First-principles data

| Compound | Space group | System | Method | Remark | Result | measured |
|---|---|---|---|---|---|---|
| B₄C (tetraboron carbide) | Cm | Alᵢ center | G0W0@r²SCAN + r²SCAN relaxation energies | a lower state may be missing; the host's gap may be too narrow; not converged with the cell's size; not checked against measurements | transition level above valence band (+1/-1) 2.66 eV; transition level above valence band (-1/-2) 3.43 eV | - |
| tetragonal perovskite barium titanium oxide | - | As(O) center, at the 1b Wyckoff position with 2 Ti nearest neighbours, average distance 2.05 Å | DD-RSH-CAM | the perfect host is probably unstable at 0 K; this method missed its lab check | transition level above valence band (+3/+1) 3.01 eV; transition level below conduction band (+3/+1) 1.34 eV; transition level above valence band (+1/-1) 3.02 eV; transition level below conduction band (+1/-1) 1.34 eV | - |
| WO₃ (tungstic oxide) | P2₁/c | Nᵢ center | G0W0@r²SCAN + r²SCAN relaxation energies | a lower state may be missing; the host's gap is unsure; not converged with the cell's size; not checked against measurements | transition level above valence band (+1/0) 2.67 eV | - |
| anatase TiO2 | I41/amd | Nb on Ti's site | HSE06 + a hydrogenic model with r²SCAN's band mass | less sure for a partly filled d or f shell; the host's gap is unsure; this method missed its lab check | transition level above valence band (+1/0) 3.68 eV; transition level below conduction band (+1/0) 0.00 eV | TiO2 (phase not stated): defect level below the conduction band 0.05 eV (for Nb, donor, approximate ionization energy), defect level below the conduction band 0.2 eV (for Nb, donor, impurity ionisation energy) |
| K_i in a-C:H with 36 at.% H | - | ensemble mean over amorphous models, lowest-energy site in each | r²SCAN+rVV10 on r²SCAN geometries | not checked against measurements; the glass is a bond-switching model; charge or spin leaves the guest in some cells; an electronic state is unsure | transition level above valence band (+1/0) 1.68 eV | - |
| free-standing 1T-ZrSe₂ monolayer with C at the Se site | - | - | HSE | one charge is never the lowest in HSE06 (negative U); such values missed their lab check | transition level above valence band (+2/+1) 0.30 eV; transition level below conduction band (+2/+1) 0.90 eV; transition level relative to the vacuum level (+2/+1) -5.88 eV | - |
| HfO2 | Pca21 | K on Hf's site | DD-RSH-CAM | - | transition level above valence band (+3/0) 1.69 eV; transition level below conduction band (+3/0) 5.42 eV; transition level above valence band (0/-1) 1.83 eV; transition level below conduction band (0/-1) 5.27 eV | - |
| an extra Mo atom in amorphous SiBCN with 8% H | - | mean over cells' lowest sites | DD-PBE0 on r²SCAN geometries | not checked against measurements; the glass is a bond-switching model; the guest binds to a flaw of the glass in some cells; this method may prefer other sites; charge or spin leaves the guest in some cells | transition level above valence band (+2/+1) 1.18 eV | - |
| W on an inner site of N in free-standing monolayer WSi2N4 | - | - | rev-vdW-DF2 | such values missed their lab check | transition level above valence band (+1/0) 0.19 eV; transition level below conduction band (+1/0) 1.89 eV; transition level relative to the vacuum level (+1/0) -5.15 eV; transition level above valence band (0/-1) 1.39 eV; transition level below conduction band (0/-1) 0.69 eV; transition level relative to the vacuum level (0/-1) -3.96 eV | - |
| InP (indium(III) phosphide) | - | Mo(In) center | G0W0@r²SCAN + r²SCAN+rVV10 relaxation energies | less sure for a partly filled d or f shell; a charge may not be stable; not converged with the cell's size; not checked against measurements | transition level above valence band (0/-1) 1.51 eV | - |
| beta-trisilicon tetranitride | - | Se(N) center, 3-fold Si-coordinated N site, mean distance 1.74 Å, total magnetic moment 0 μB for q = -1 and 1 μB for q = -2, metastable configuration for q = -1 | HISS | it has rearranged away from the named sites; one charge is never the lowest (negative U); this method missed its lab check | transition level above valence band (-1/-2) 4.93 eV; transition level below conduction band (-1/-2) 1.69 eV | - |
| C-type scandium(III) oxide | - | Clᵢ center | DD-RSH-CAM | a lower state may be missing; a charge may not be stable; the host's gap may be too wide; this method missed its lab check | transition level above valence band (+1/0) 2.68 eV; transition level below conduction band (+1/0) 4.60 eV; transition level above valence band (0/-1) 2.71 eV; transition level below conduction band (0/-1) 4.57 eV | - |
| InGaZnO₄ (indium gallium zinc oxide) | P2/m | V(Zn)–V(Zn) center, ordered cations, ground-state configuration in each charge state | r²SCAN | the pair may not be bound; not checked against measurements | transition level above valence band (-1/-3) 0.97 eV; pressure coefficient of the transition level's height above the valence band (-1/-3) -5 meV/GPa; pressure coefficient of the transition level's depth below the conduction band (-1/-3) 25 meV/GPa | - |
| cubic yttrium(III) oxide | Ia-3 | Fᵢ center | HSE | a lower state may be missing; the guest may have taken a host atom's site; the host's gap may be too narrow; this method missed its lab check | transition level above valence band (+1/-1) 1.24 eV; transition level below conduction band (+1/-1) 4.42 eV | - |
| MgO | Fm-3m | interstitial Al | G0W0@r²SCAN + r²SCAN relaxation energies | a lower state may be missing; an unsure finite-size correction; the host's gap may be too narrow; not converged with the cell's size; not checked against measurements | transition level above valence band (+3/+2) 5.41 eV | - |
| W_Se–V_Se complex with both defects in the same Se plane of free-standing monolayer 2H-WSe₂ | - | - | dielectric-dependent range-separated hybrid r²SCAN | such values missed their lab check | transition level above valence band (+2/+1) -0.20 eV; transition level below conduction band (+2/+1) 2.78 eV; transition level relative to the vacuum level (+2/+1) -5.97 eV; transition level above valence band (+1/0) 0.65 eV; transition level below conduction band (+1/0) 1.93 eV; transition level relative to the vacuum level (+1/0) -5.12 eV | - |
| alpha-aluminium oxide | R-3c | Br(O) center, M_tot = 2 μ_B at q = +3, M_tot = 1 μ_B at q = +2 | HSE | one charge is never the lowest (negative U); the spin is unsure | transition level above valence band (+3/+2) 0.65 eV; transition level below conduction band (+3/+2) 7.47 eV | - |
| 3C-carborundum | - | Ca(C) center | HSE | a less sure level | transition level above valence band (+4/+3) 0.40 eV; transition level below conduction band (+4/+3) 1.82 eV; transition level above valence band (+3/+2) 1.01 eV; transition level below conduction band (+3/+2) 1.22 eV; transition level above valence band (+2/+1) 1.53 eV; transition level below conduction band (+2/+1) 0.70 eV | - |
| tetragonal zirconium oxide | - | Crᵢ center | r²SCAN with HSE06 band edges | a lower state may be missing; less sure for a partly filled d or f shell; an unsure finite-size correction; the host's gap may be too narrow | transition level above valence band (+5/+4) 1.41 eV; transition level below conduction band (+5/+4) 4.29 eV; transition level above valence band (+4/+3) 1.74 eV; transition level below conduction band (+4/+3) 3.97 eV | - |
| AlAs (aluminium arsenide) | - | As(Al) center, lowest formation energy configuration for each q | r²SCAN | not checked against measurements | transition level above valence band (+1/0) 0.85 eV; pressure coefficient of the transition level's height above the valence band (+1/0) 20 meV/GPa; pressure coefficient of the transition level's depth below the conduction band (+1/0) -40 meV/GPa | - |
| GaAs (gallium(III) arsenide) | - | Pd(Ga) center | r²SCAN with HSE06 band edges + a polaron self-interaction correction | spin-orbit coupling matters here, and is left out; may be too deep; less sure for a partly filled d or f shell; a lower state may be missing | transition level above valence band (0/-1) 0.71 eV; transition level below conduction band (0/-1) 0.65 eV | - |
| zinc-blende Si₀.₅Ge₀.₅ | F-43m | Co(Si) center, ordered phase of the alloy, minimum-energy defect configuration at each q | HSE | not checked against measurements | transition level above valence band (-1/-2) 0.59 eV; pressure coefficient of the transition level's height above the valence band (-1/-2) 9 meV/GPa; pressure coefficient of the transition level's depth below the conduction band (-1/-2) -27 meV/GPa | - |
| γ-InSe | R3m | interstitial Zn | DD-RSH-CAM | a lower state may be missing; a charge may not be stable; this method missed its lab check | transition level above valence band (+2/+1) 1.04 eV; transition level below conduction band (+2/+1) 0.41 eV; transition level above valence band (+1/0) 1.26 eV; transition level below conduction band (+1/0) 0.19 eV | - |
| ordered Hf₀.₅Zr₀.₅O₂ | P2₁ | Ce(Zr) center, alloy with ordered site occupancies | DD-RSH-CAM | less sure for a partly filled d or f shell; not checked against measurements | transition level above valence band (0/-1) 4.21 eV; transition level below conduction band (0/-1) 2.53 eV | - |
| N_O defect in a-In-Zn-O (In/Zn = 1/3) | - | in place of an O atom that was bonded to two Zn (1.99, 2.02 Å) and two In (2.13, 2.30 Å) | r²SCAN | a learned potential made the glass; not checked against measurements, and a related check on crystals missed; one site in one model | transition level above valence band (+1/-1) 0.05 eV | - |
| GeAsSe | Pnna | interstitial Al | DD-RSH-CAM | a lower state may be missing; this method missed its lab check | transition level above valence band (+3/+1) 1.19 eV; transition level below conduction band (+3/+1) 1.29 eV; transition level above valence band (+1/-1) 1.66 eV; transition level below conduction band (+1/-1) 0.82 eV | - |
| Al₇BN₈ | Cm | Ta(Al) center, chemically ordered alloy, 4b site, 4 N neighbors, mean bond length 1.90 Å | HSE | spin-orbit coupling matters here, and is left out; less sure for a partly filled d or f shell; a charge may not be stable; the carriers may be the host's own; the host's gap may be too narrow | transition level above valence band (-1/-3) 4.91 eV; transition level below conduction band (-1/-3) 0.14 eV | - |
| YAG (yttrium aluminum garnet) | - | Pᵢ center | r²SCAN with HSE06 band edges | a lower state may be missing; the host's gap may be too narrow | transition level above valence band (+1/-1) 4.39 eV; transition level below conduction band (+1/-1) 1.87 eV | - |
| atomic chlorine adsorbed on a freestanding buckled honeycomb monolayer of antimony | - | - | r²SCAN+rVV10 | such values missed their lab check | transition level above valence band (+1/0) 0.11 eV; transition level below conduction band (+1/0) 1.39 eV; transition level relative to the vacuum level (+1/0) -4.96 eV; transition level above valence band (0/-1) 0.57 eV; transition level below conduction band (0/-1) 0.93 eV; transition level relative to the vacuum level (0/-1) -4.50 eV | - |
| 3R-MoS2 | R3m | interstitial W | DD-RSH-CAM | a lower state may be missing; spin-orbit coupling matters here, and is left out; less sure for a partly filled d or f shell; this method missed its lab check | transition level above valence band (+2/+1) 0.58 eV; transition level below conduction band (+2/+1) 0.80 eV; transition level above valence band (+1/0) 1.00 eV; transition level below conduction band (+1/0) 0.38 eV | - |
| wurtzite beryllia | - | B(Be) center, lowest formation energy configuration for each q | HSE | not checked against measurements | transition level above valence band (-1/-3) 8.45 eV; pressure coefficient of the transition level's height above the valence band (-1/-3) 45 meV/GPa; pressure coefficient of the transition level's depth below the conduction band (-1/-3) 5 meV/GPa | - |
| AlSb (aluminium antimonide) | - | Siᵢ center | r²SCAN+rVV10 with HSE06 band edges | a lower state may be missing; spin-orbit coupling matters here, and is left out; a charge may not be stable | transition level above valence band (0/-2) 1.49 eV; transition level below conduction band (0/-2) 0.26 eV | - |